Within rev-vdW-DF2, dissociation of adsorbed BHOC(CH3)(CHC(CH3)(O)) into adsorbed BOC(CH3)(CHC(CH3)(O)) and an adsorbed H atom on the (10-15) surface of Ru (remark: this method missed its lab check) is found to have an E_a from the adsorbed reactant of 0.01 eV.